DFT results

ferroelectric orthorhombic hafnium(IV) oxide, complex formed by Hf-site La and H at an interstitial site, charge -1, spin 1/2, about C1 symmetry, nucleus: Hf with 7 O at 2.02 to 2.26 Å, 4.28 Å from the atom with the most spin | r2SCAN on HSE06 geometries (remark: this charge is never the stable one; the electron may be partly the host's own; the isotropic part lacks core polarization) | isotropic component of the ¹⁷⁷Hf hyperfine tensor: 19.5 MHz | ¹⁷⁷Hf anisotropic hyperfine parameter b (A∥ = a + 2b): 1.12 MHz